| crystal | symmetry | system | method | remark | result | measured |
|---|---|---|---|---|---|---|
| PtIn2 | Fm-3m | at 4 GPa | LDA | - | average DOS within approximately ±0.2 eV of the Fermi level 0.357 states/eV per atom; mean Fermi speed 11.91 10⁵ m/s | - |
| PdPt2Co3O6 | C2/m, no. 12 | at 16 GPa | LDA | - | average DOS within approximately ±0.4 eV of the Fermi level 0.268 states/eV per atom | - |
| ordered AlP0.75As0.25 | R3m, no. 160 | +4.5% shear strain between [0001] and [11-20] | PBE | - | static dielectric constant 10.7 | - |
| Mn2IrPd | P4/mmm | - | optB86b-vdW | doubtful: it includes the strain energy of another functional's geometry | enthalpy of formation -0.15 eV per atom | - |
| YLuO3 | P3m1 | -3% biaxial strain in the (0001) plane | r2SCAN | - | ε⊥ (normal to the (0001) plane) 3.379 % | - |
| Rb3Bi2 | C2/c | - | PBEsol | - | density 4.984 g/cm³; mean distance to the closest neighbouring atom 3.426 Å; a-axis length 9.655 Å; b lattice parameter 9.994 Å; cell length c 9.674 Å; lattice angle β of the conventional cell 105.7 ° | - |
| Fe | I4/mmm | - | PW91 | - | net spin moment 0.00 μB per atom | Fe (bct, I4/mmm): saturation moment per atom = 2.2 μB (40 K, 0.8 nm film on MgO(001), Au capped, polarised neutron reflection) |
| W2Co2CuAl3 | Pmmm, no. 47 | -1.5% biaxial strain in the (100) plane | PBE | - | calculated energy gap 0.00 eV | - |